rev-vdW-DF2//r2SCAN+rVV10 run on H-passivated AlN(0001) (2×2) surface with N adatoms, reaction Ga(C2H5)3(g) + H* → Ga(C2H5)2* + C2H6(g) (exchange with a surface group; the molecule's C atom bonds to the surface group's H atom, and the rest of the molecule stays on the surface) at a surface N adatom, slab model with a 1.00 nm² lateral cell (remark: not checked against measurements; a higher saddle may lie on the way; a lower path may exist; the saddle covers only a later part of the step) finished: activation barrier relative to the start of the reaction pathway = 1.32 eV, saddle-point energy relative to the separated reactants = -0.70 eV
r2SCAN+rVV10 run on beta-Si3N4 (0001) (clean surface), Cl atom (bonded to Si of the surface) of reacted SiHCl3 (split into Cl2HSi (on N and Si) and Cl (on Si)), adsorbed at a surface density of 0.67 × 10¹⁴ per cm² (remark: the surface is metastable, as it has a lower form; other products may be lower) finished: interatomic distance of the Cl-Si bond (adsorbate to substrate) = 2.02 Å, Δz above the uppermost heavy atom of the adsorbate-free surface = 1.5 Å
DFT-PBEsol run on one Fe adatom at the triangular-microfaceted B step of the Hf(0001) surface (remark: the same calculation in r2SCAN+rVV10 missed its lab check on metal adatoms; functionals disagree on its spin; one such structure, met by chance) finished: adsorption energy from the free atom, once it has entered or rearranged the surface = -5.892 eV
r2SCAN+rVV10 run on substrate-free Hf0.5Zr0.5O2 film 6 cation layers thick, cut parallel to the (100) plane of the antipolar Pbca crystal, indices based on a 10.0 × 5.2 × 5.1 Å unit cell, layered Hf/Zr ordering, 2 adsorbed HCl per face, 27 Å² surface cell (remark: not checked against measurements) finished: cation layer 1–2 spacing change vs. bulk (layer 1 at surface, avg. of both sides) = -0.5 %, cation layer 2–3 spacing change vs. bulk (layer 1 at surface, avg. of both sides) = -0.1 %, cation layer 3–4 spacing change vs. bulk (layer 1 at surface, avg. of both sides) = 0.0 %